Simulation summary

rhombohedral Al6CuLa2Si4 (space group #166), lanthanum-site calcium (Ca_La), on 1 of 8 sublattice sites by hybrid DFT (HSE06) -> DOS near EF (about ±0.4 eV) 0.220 states/eV per atom
orthorhombic Al2In3PAs4 (space group #44), arsenic-site tin (Sn_As) (site 4 of 4), on 1 of 20 sublattice sites by hybrid DFT (HSE06) -> calculated largest energy gap near the Fermi level 0.759 eV, maximum local spin moment 0.144 μB
trigonal K2Fr4I5Cl (space group #164) by PET-MAD-S 1.6 (machine-learned potential) -> bulk modulus K 10 GPa
tetragonal ordered Hf0.25Zr0.75N (space group #123), (1 1 0) surface plane, 4.5 Å thick film by PET-OMAD-S (machine-learned potential) -> surface energy 1.5 J/m^2
orthorhombic NbMo2TiSe8 (space group #25), neutral titanium on the molybdenum site (Ti_Mo) (site 2 of 2), 24-atom supercell, referenced to the pure elements by r2SCAN+rVV10 -> defect formation energy -0.9 eV
Ag3Cu4 (space group R-3m) by DFT-PBEsol -> volume per atom 14 Å3/atom
trigonal Cu2AgSrSb2 (space group #164), antimony-site gallium (Ga_Sb), on 1 of 8 sublattice sites by hybrid DFT (HSE06) -> DOS near EF (about ±0.4 eV) 0.278 states/eV per atom
trigonal GaIn2P2As (space group #164) by BEEF-vdW -> DOS near EF (about ±0.4 eV) 0.495 states/eV per atom